[r2SCAN meta-GGA] In5Sn3 (P4/mmm, no. 123), neutral Vac_In defect (site 3 of 3), supercell of 32 atoms, under tin-rich conditions: formation energy = 0.35 eV
[HSE06 hybrid DFT] BaRu2Ge2 (Fddd, no. 70), neutral Ru_Ge defect, 30 atoms per supercell, pure elements as reference (remark: doubtful: it includes the strain energy of another functional's geometry): formation energy = 3.80 eV
[MS0] GeSi4C4Sn (I-4, no. 82), neutral Si_Sn defect, 40 atoms per supercell, pure elements as reference (remark: doubtful: it includes the strain energy of another functional's geometry): formation energy = -1.03 eV
[r2SCAN meta-GGA] Mg3ZnO4 (C2/c), neutral Zn-on-Mg antisite (site 2 of 2), 32-atom cell, from the pure elements: formation energy = 2.87 eV
[PET-OMat-S+D3(BJ) (machine-learned potential)] W2S3Se (Imm2), neutral Se vacancy, 24-atom cell, from the pure elements: formation energy = 3.10 eV
[DFT (PBEsol)] Sc2In3GaN6 (P3m1, no. 156), neutral Ga_Sc defect (site 1 of 2), 36 atoms per supercell, pure elements as reference: formation energy = 4.04 eV
[DFT (PBEsol)] HfZr3O8 (C222, no. 21), neutral Hf_i defect, 36 atoms per supercell, pure elements as reference (remark: doubtful: a label or description may not fit the structure that was computed): formation energy = 3.35 eV
[r2SCAN+D3(BJ)-ATM] Fr2SiCl6 (Fm-3m, no. 225), neutral Vac_Cl defect, 36 atoms per supercell, pure elements as reference (remark: doubtful: it includes the strain energy of another functional's geometry): formation energy = 3.06 eV
[DFT-LDA] Hf8C3N3 (P-1, no. 2), neutral Vac_Hf defect (site 2 of 5), 28 atoms per supercell, pure elements as reference (remark: doubtful: it includes the strain energy of another functional's geometry): formation energy = 3.99 eV
[r2SCAN+D3(BJ)-ATM] Hf5TaC2 (P3m1, no. 156), neutral H_i defect, 32 atoms per supercell, pure elements as reference: formation energy = -0.84 eV
[DFT-LDA] Cd3Hg4ZnTe8 (Pm, no. 6), neutral Vac_Cd defect (site 2 of 3), 32 atoms per supercell, pure elements as reference (remark: doubtful: it includes the strain energy of another functional's geometry): formation energy = 2.31 eV
[OFR2] Y3GaO (Pm-3m, no. 221), neutral Ga_Y defect, 40 atoms per supercell, pure elements as reference (remark: doubtful: it includes the strain energy of another functional's geometry): formation energy = 1.32 eV
[r2SCAN+D3(BJ)-ATM+SOC] SrMg2In9 (P4/mmm, no. 123), neutral Sr_Mg defect, 24 atoms per supercell, pure elements as reference: formation energy = -1.17 eV
[BEEF-vdW] Cr6AlP (Pm-3, no. 200), neutral Vac_P defect, 32 atoms per supercell, pure elements as reference: formation energy = 4.31 eV
[DFT (PBEsol)] HfPdNiAl (P-6m2, no. 187), neutral Ni_Hf defect (14-fold site), 32 atoms per supercell, pure elements as reference: formation energy = 2.49 eV
[r2SCAN+rVV10] TaWS2Se2 (P3m1, no. 156), neutral Vac_Ta defect, 24 atoms per supercell, pure elements as reference (remark: doubtful: it includes the strain energy of another functional's geometry): formation energy = 4.29 eV
[DFT (PBEsol)] NbRh2Zn (I4/mmm, no. 139), neutral Nb_Zn defect, 32 atoms per supercell, pure elements as reference: formation energy = 0.93 eV
[DFT (PBEsol)] Cd2Hg2Zn3Te7 (Cm), neutral Cd-on-Hg antisite (site 2 of 2), 42-atom cell, from the pure elements: formation energy = -0.49 eV
[MACE-MPA-0 (machine-learned potential)] As5Te7I (P1, no. 1), neutral I_Te defect (site 3 of 7), 26 atoms per supercell, pure elements as reference (remark: doubtful: it includes the strain energy of another functional's geometry): formation energy = 0.07 eV
[rev-vdW-DF2] InGa5PAs5 (Pm, no. 6), neutral F_i defect, 24 atoms per supercell, pure elements as reference (remark: doubtful: it includes the strain energy of another functional's geometry): formation energy = -1.83 eV
[SCAN+rVV10] Ca4Y3ScTe8 (R-3m, no. 166), neutral Y_i defect, 32 atoms per supercell, pure elements as reference (remark: doubtful: it includes the strain energy of another functional's geometry): formation energy = 2.66 eV
[DFT (PBEsol)] V13Cr3 (Amm2), neutral V-on-Cr antisite (next to 1 Cr and 7 V), 32-atom cell, Cr-rich: formation energy = 0.17 eV
[optPBE-vdW] CaCoMnGe2 (I-4m2, no. 119), neutral Ge_Mn defect, 25 atoms per supercell, pure elements as reference (remark: doubtful: it includes the strain energy of another functional's geometry): formation energy = 1.36 eV
[HSE06 hybrid DFT] Co5CuAl6 (Cmmm, no. 65), neutral Vac_Al defect (next to 6 Al, 6 Co and 2 Cu), 36 atoms per supercell, pure elements as reference (remark: doubtful: it includes the strain energy of another functional's geometry): formation energy = 3.20 eV